| compound | symmetry | case | theory | remark | result |
|---|---|---|---|---|---|
| m-HfO2 | - | complex of an oxygen-site vacancy and tungsten incorporated on the hafnium sublattice, charge 0, spin 1, on the O site with 4 Hf at a mean 2.20 Å, about C1 symmetry, nucleus: Hf with 6 O at 2.02 to 2.24 Å, 3.36 Å from the atom with the most spin | DD-PBE0 on HSE06 geometries | - | net spin on the atom (in its Voronoi cell) -0.010 electrons |
| 3C-SiC | F-43m | iron incorporated on the silicon sublattice, 3C polytype, charge +1, spin 1/2, about D2d symmetry, nucleus: Si with 4 C at 1.88 to 1.89 Å, 4.36 Å from the atom with the most spin, mean of 2 alike | HSE06 hybrid DFT | the ground state is unsure; may be spin-contaminated | net spin on the atom (in its Voronoi cell) 0.000 electrons |
| diamond-cubic Ge | Fd-3m | sulfur–vacancy pair, at the measured lattice, charge -1, spin 1/2, about Cs symmetry, nucleus: Ge with 4 Ge at 2.45 to 2.46 Å, 4.33 Å from the atom with the most spin, mean of 2 alike | HSE06 hybrid DFT | probably depends on the cell's size; sensitive to the k-mesh | net spin on the atom (in its Voronoi cell) 0.017 electrons; net s spin on the atom (in its PAW sphere) 0.001 electrons; net p spin on the atom (in its PAW sphere) 0.009 electrons |
| β-Si3N4 | - | interstitial rhodium atom, charge +1, spin 1, about S6 symmetry, nucleus: Si with 4 N at 1.72 to 1.76 Å, 3.47 Å from the atom with the most spin, mean of 6 alike | PBEsol on HSE06 geometries | - | net spin on the atom (in its Voronoi cell) 0.003 electrons |
| monoclinic ZrO2 | - | complex of tantalum incorporated on the zirconium sublattice and scandium incorporated on the zirconium sublattice, charge +1, spin 1/2, about C1 symmetry, nucleus: Ta with 7 O at 1.94 to 2.22 Å, part of the defect, 4.83 Å from the atom with the most spin | HSE06 hybrid DFT | - | net spin on the atom (in its Voronoi cell) 0.000 electrons |
| diamond cubic Si | - | complex of substitutional tellurium and substitutional gallium, charge 0, spin 1/2, about C3v symmetry, nucleus: Si with 4 Si at 2.35 to 2.36 Å, 3.65 Å from the atom with the most spin, mean of 6 alike | DD-PBE0 on HSE06 geometries | the cell is far too small for this state; sensitive to the k-mesh | net spin on the atom (in its Voronoi cell) 0.011 electrons |
| Hf1 O4 Zr1 | Pc | complex of an oxygen interstitial and tantalum incorporated on the hafnium sublattice, polar orthorhombic phase, Hf and Zr in alternate (001) planes, charge -2, spin 1/2, about C1 symmetry, nucleus: Ta with 8 O at 2.00 to 2.65 Å, part of the defect and with the most spin | PBEsol on HSE06 geometries | - | net spin on the atom (in its Voronoi cell) 0.556 electrons |
| wurtzite ZnO | P6_3mc | rhodium incorporated on the zinc sublattice, charge +2, spin 1/2, about Cs symmetry, nucleus: Rh with 5 O at 1.89 to 2.05 Å, part of the defect and with the most spin | PBEsol on HSE06 geometries | - | net spin on the atom (in its Voronoi cell) 0.563 electrons |
| alpha-Al2O3 | - | complex of an oxygen interstitial and yttrium incorporated on the aluminum sublattice, charge -1, spin 1/2, about C1 symmetry, nucleus: Y with 7 O at 2.09 to 2.30 Å, part of the defect, 3.87 Å from the atom with the most spin | DD-PBE0 on HSE06 geometries | this charge is never the stable one | net spin on the atom (in its Voronoi cell) 0.011 electrons |
| HfSiO4 | I41/amd | Cu on Hf's site, charge -2, spin 1/2, about C2v symmetry, nucleus: Hf with 8 O at 2.01 to 2.30 Å, 3.57 Å from the atom with the most spin, mean of 2 alike | PBEsol on HSE06 geometries | - | net spin on the atom (in its Voronoi cell) 0.000 electrons |
| α-quartz SiO2 | P3_221 | complex of sulfur incorporated on the oxygen sublattice and hafnium incorporated on the silicon sublattice, charge +1, spin 1/2, about C1 symmetry, nucleus: Si with 3 O at 1.60 Å and 1 S at 2.13 Å, 2.13 Å from the atom with the most spin | r2SCAN on HSE06 geometries | - | net spin on the atom (in its Voronoi cell) 0.004 electrons |